Calculated properties

* Ag3BiSe4 (C2/m): OFR2 density of electronic states g(E) within roughly 0.2 eV on either side of the Fermi level 0.396 states/eV per atom
* Ti2O (Cmcm): PBEsol density of electronic states g(E) within roughly 0.2 eV on either side of the Fermi level 0.444 states/eV per atom, free-carrier plasma energy averaged over all directions 3.471 eV, orientationally averaged ρλ figure of merit 15.95 10⁻¹⁶ Ω m²
* Sc2CoPd (P4/mmm): r²SCAN density of electronic states g(E) within roughly 0.2 eV on either side of the Fermi level 0.382 states/eV per atom, ⟨vF⟩ 6.342 10⁵ m/s, near-EF spin polarization 33.81 %, largest on-site spin moment 1.394 Bohr magnetons
* NbV2CN2 (Amm2), on the lattice of NbMo2CN2: optB86b-vdW density of electronic states g(E) within roughly 0.2 eV on either side of the Fermi level 0.656 states/eV per atom